formula & system & theory & remark & average O 1s XPS binding-energy shift (initial-state approximation, referenced to the same atoms without the defect) [eV] \\
\hline
low-density amorphous InGaZnO$_{4}$ (5.24 g/cm³) & 11 non-hydroxyl O atoms (those within 4 Å of the defect) at interstitial H (charge -1; as a hydroxyl; nearest metals In at 2.4 Å, In at 2.5 Å, Zn at 2.6 Å, Zn at 2.8 Å and Ga at 3.1 Å) & r²SCAN & not checked against measurements; a learned potential made the glass; metals trap two of the electrons, and in HSE06 such forms are almost never as stable as charge +1; includes a lasting rearrangement of the glass; without the cell's charged background, about 0.2 eV higher per unit of positive charge & -0.23 \\